C2/m BaBiO3(111) on F-43m GaN(110) by r²SCAN+rVV10 with HSE06 band edges => valence offset (film less substrate) 0.344 eV, conduction offset (film less substrate) -2.07 eV
R-3m KErS2(0001) on Pna21 MgGeN2(100) by r²SCAN+rVV10 => work of separation 0.352 J/m², shortest distance across 2.96 Å, interface dipole -2.30 eV
Pm-3m ZrIr3(111) on C2/c Nb2O5(100) by r²SCAN+rVV10 (remark: this method failed a lab check: work of separation) => work of separation 1.98 J/m²
Cr(110) on SrO(001) (rock salt structure) by r²SCAN+rVV10 with HSE06 band edges => electron barrier 1.93 eV
orthorhombic PrScO3 (100) deposited on tetragonal CuInS2 (110) by r²SCAN+rVV10 => work of separation 1.11 J/m², shortest distance across 2.19 Å, interface dipole -0.865 eV
Pm-3m SrTl(111) on Fm-3m BaF2(111) by r²SCAN+rVV10 (remark: this method failed a lab check: work of separation) => work of separation 0.541 J/m²
I-42d CuInSe2(110) on F-43m CuI(110) by r²SCAN+rVV10 => work of separation 0.734 J/m², shortest distance across 2.34 Å, interface dipole 0.193 eV
Al0.8125Ga0.1875N/AlN heterojunction on AlN(0001) by HSE06 + spin-orbit coupling (remark: this method failed a lab check: barrier for holes) => hole barrier from the first layer into the second 0.0885 eV